Computed values

Task: estimate the PBE0-D3(BJ)/SMD//B3LYP-D4 result for the aqueous cleavage of the Si-B bond of SiH2(OH)-BH3⁻ (a cluster model of boron-doped silicon) by NH2O⁻ (3 further explicit waters, etchant at 1 mol/L, direct path with no adduct) (remark: this method missed its lab check; continuum solvation is poor at so high a charge).
Answer: Gibbs free energy of activation ΔG‡ at 25 °C for the greatest climb from the reactants or any previously reached minimum 116.9 kJ/mol and log10 of the Eyring rate constant per bond (s⁻¹) at 25 °C and 1 M etchant -7.7

Task: estimate the ωB97M-V/SMD//B3LYP-D4 result for cleavage of the Si(OH)F-Si back bond (the Si-Si bond) by aqueous HF and H3O⁺ on an edge of a ten-atom Si cluster capped with H, representing a Si(100) face (explicit solvation +3 H2O, 1 M etchant, components pre-bound, second alternative to the lowest path located, associative (addition first)) (remark: this method missed its lab check).
Answer: Gibbs free energy of activation ΔG‡ at 25 °C for the greatest climb from the reactants or any previously reached minimum 85.1 kJ/mol

Task: estimate the PBE0-D3(BJ)/SMD//B3LYP-D4 result for the breaking of the silicon–silicon bond in SiH3-SiH3 (a molecular model of silicon) by the OH⁻ ion in water (2 additional explicit water molecules, 1 M etchant, associative mechanism) (remark: this method missed its lab check).
Answer: Gibbs free energy of activation ΔG‡ at 25 °C for the greatest climb from the reactants or any previously reached minimum 40.5 kJ/mol and log10 of the Eyring rate constant per bond (s⁻¹) at 25 °C and 1 M etchant 5.7

Q: What does LC-ωPBE-D3(BJ)/SMD//B3LYP-D4 give for the reaction in water of the HF2⁻ anion with the silicon nitride model compound Si(NH2)2(OH)-NHSiH3 to break the Si–N bond (no extra explicit H2O, [etchant] = 1 M, alternative associative pathway, not the lowest found) (remark: this method missed its lab check; with so few waters the barrier may be far off; ωB97M-V's Si-N barriers are far below those from measured etch rates)?
A: The Gibbs free energy of activation ΔG‡ at 25 °C for the greatest climb from the reactants or any previously reached minimum is 90.1 kJ/mol.

Task: estimate the ωB97M-V/C-PCM//B3LYP-D4 result for F⁻-induced Si–Si bond scission in the silicon model cluster SiF3–SiH(SiH3)2 in water (3 additional explicit water molecules, 1 M etchant, associative mechanism) (remark: this method missed its lab check).
Answer: Gibbs free energy of activation ΔG‡ at 25 °C for the greatest climb from the reactants or any previously reached minimum 49.8 kJ/mol and log10 of the Eyring rate constant per bond (s⁻¹) at 25 °C and 1 M etchant 4.1

Q: What does PBE0-D3(BJ)/SMD//B3LYP-D4 give for the aqueous oxidation of the Si-Sb bond of SiH2(OH)-SbH2 (a cluster model of antimony-doped silicon) by H2O2 with NH3 (3 extra explicit H2O, preassociated etchant at 1 mol/L, multistep oxidation) (remark: this method missed its lab check)?
A: The Gibbs free energy of activation ΔG‡ at 25 °C for the greatest climb from the reactants or any previously reached minimum is 52.3 kJ/mol and the log10(k_Eyring/s⁻¹) per bond at 25 °C with 1 mol/L pre-associated etchant is 3.6.

Task: estimate the ωB97M-V/SMD//B3LYP-D4 result for the aqueous cleavage of the Ge-Si bond of Ge(OH)3-SiH3 (a cluster model of SiGe) by HF2⁻ with NH4⁺ (3 further explicit waters, etchant at 1 mol/L, its parts already together, a second alternative to the lowest path found, associative path) (remark: this method missed its lab check; a structure keeps a stray imaginary mode; ωB97M-V's barriers for Ge and SiGe are far above those from measured etch rates).
Answer: Gibbs free energy of activation ΔG‡ at 25 °C for the greatest climb from the reactants or any previously reached minimum 167.0 kJ/mol

Task: estimate the LC-ωPBE-D3(BJ)/SMD//B3LYP-D4 result for the aqueous-phase reaction of HF plus H3O⁺ with the titanium silicate model cluster Ti(OSiH3)2(OH)–OSiH3 that breaks the Ti–O bond (3 extra explicit H2O, [preassociated etchant] = 1 M, via initial coordination of the entering group to the metal) (remark: this method missed its lab check; the metal has fewer neighbors than in many solids, so may react far more easily than its film; the metal may hold too few waters; ωB97M-V's barriers on metals are below measured ones; forms with a further bridge, which can be much lower, were left out).
Answer: Gibbs free energy of activation ΔG‡ at 25 °C for the greatest climb from the reactants or any previously reached minimum 36.3 kJ/mol and log10(k_Eyring/s⁻¹) per bond at 25 °C with 1 mol/L pre-associated etchant 6.4

Q: What does PBE0-D3(BJ)/SMD//B3LYP-D4 give for the aqueous cleavage of the Si-H bond of Si(SiH3)(OH)2-H (a cluster model of silicon) by F⁻ with NH4⁺ (3 further explicit waters, etchant at 1 mol/L, its parts already together, associative path) (remark: this method missed its lab check)?
A: The Gibbs free energy of activation ΔG‡ at 25 °C for the greatest climb from the reactants or any previously reached minimum is 55.7 kJ/mol and the log10(k_Eyring/s⁻¹) per bond at 25 °C with 1 mol/L pre-associated etchant is 3.0.

Q: What does ωB97M-V/C-PCM//B3LYP-D4 give for the oxidation of the Zn–S bond in the ZnS cluster model Zn(OH)(H2O)2-SH by H2O2 in aqueous solution (3 extra explicit H2O, [etchant] = 1 M, multistep oxidation, not the lowest path found) (remark: this method missed its lab check; probably too high, as this functional overestimates saddles with a long O-O bond; the metal has fewer neighbors than in many solids, so may react far more easily than its film; the metal may hold too few waters; ωB97M-V's barriers on metals are below measured ones)?
A: The Gibbs free energy of activation ΔG‡ at 25 °C for the greatest climb from the reactants or any previously reached minimum is 130.1 kJ/mol.

Q: What does ωB97M-V/C-PCM//B3LYP-D4 give for Mo-O bond breaking by F⁻(aq) in MoO3 modeled as a MoO2(OH)-OMoO2OH cluster (microsolvated by 6 extra waters, 1 mol/L etchant, metal binds the entering ligand first) (remark: this method missed its lab check; rough, as its top isn't a saddle; the metal has fewer neighbors than in many solids, so may react far more easily than its film; the metal may hold too few waters; ωB97M-V's barriers on metals are below measured ones; forms with a further bridge, which can be much lower, were left out)?
A: The Gibbs free energy of activation ΔG‡ at 25 °C for the greatest climb from the reactants or any previously reached minimum is 58.3 kJ/mol and the log10 of the Eyring rate constant per bond (s⁻¹) at 25 °C and 1 M etchant is 2.6.

Q: What does PBE0-D3(BJ)/SMD//B3LYP-D4 give for the rupture of the Si–N linkage of Si(NH2)2(OH)–NHSiH3 (a molecular model of silicon nitride) on reaction with the F⁻ ion in water (with 4 extra explicit water molecules and 1 M etchant, via an associative route other than the lowest route identified) (remark: this method missed its lab check; ωB97M-V's Si-N barriers are far below those from measured etch rates)?
A: The Gibbs free energy of activation ΔG‡ at 25 °C for the greatest climb from the reactants or any previously reached minimum is 77.9 kJ/mol.

Task: estimate the ωB97M-V/C-PCM//B3LYP-D4 result for the aqueous cleavage of the B-O bond of B(OH)2-OSi(OH)3 (a cluster model of borosilicate glass) by OH⁻ (4 further explicit waters, etchant at 1 mol/L, associative path) (remark: this method missed its lab check).
Answer: Gibbs free energy of activation ΔG‡ at 25 °C for the greatest climb from the reactants or any previously reached minimum 44.2 kJ/mol and log10 of the Eyring rate constant per bond (s⁻¹) at 25 °C and 1 M etchant 5.1

Task: estimate the ωB97M-V/C-PCM//B3LYP-D4 result for the aqueous cleavage of the Si-N bond of Si(NH2)3-NHSiH3 (a cluster model of silicon nitride) by water (helped by H3PO4) (3 further explicit waters, etchant at 1 mol/L, associative path) (remark: this method missed its lab check; probably overstates the barrier, as another protonated group would leave first; a lower path may exist; ωB97M-V's Si-N barriers are far below those from measured etch rates).
Answer: Gibbs free energy of activation ΔG‡ at 25 °C for the greatest climb from the reactants or any previously reached minimum 38.3 kJ/mol and log10 of the Eyring rate constant per bond (s⁻¹) at 25 °C and 1 M etchant 6.1

Task: estimate the LC-ωPBE-D3(BJ)/SMD//B3LYP-D4 result for Al-N bond breaking by HF(aq) in AlN modeled as an Al(OH)F(H2O)-NHAl(OH)2(H2O) cluster (microsolvated by 3 extra waters, 1 mol/L etchant, metal binds the entering ligand first) (remark: this method missed its lab check; the metal has fewer neighbors than in many solids, so may react far more easily than its film; the metal may hold too few waters; ωB97M-V's barriers on metals are below measured ones; forms with a further bridge, which can be much lower, were left out).
Answer: Gibbs free energy of activation ΔG‡ at 25 °C for the greatest climb from the reactants or any previously reached minimum 61.1 kJ/mol and log10 of the Eyring rate constant per bond (s⁻¹) at 25 °C and 1 M etchant 2.1

Task: estimate the ωB97M-V/SMD//B3LYP-D4 result for In-N bond breaking by HF(aq) in InN modeled as an InCl2(H2O)-NHIn(OH)2(H2O) cluster (microsolvated by 3 extra waters, 1 mol/L etchant, metal binds the entering ligand first) (remark: this method missed its lab check; the metal has fewer neighbors than in many solids, so may react far more easily than its film; the metal may hold too few waters; ωB97M-V's barriers on metals are below measured ones; forms with a further bridge, which can be much lower, were left out).
Answer: Gibbs free energy of activation ΔG‡ at 25 °C for the greatest climb from the reactants or any previously reached minimum 56.9 kJ/mol and log10 of the Eyring rate constant per bond (s⁻¹) at 25 °C and 1 M etchant 2.8